{"formula": "MnVTa", "sg": "Imma", "xc": "r2SCAN", "elastic constant C11 [GPa]": 329, "elastic constant C12 [GPa]": 105, "elastic constant C13 [GPa]": 153, "elastic constant C22 [GPa]": 361, "elastic constant C23 [GPa]": 95.1, "elastic constant C33 [GPa]": 308}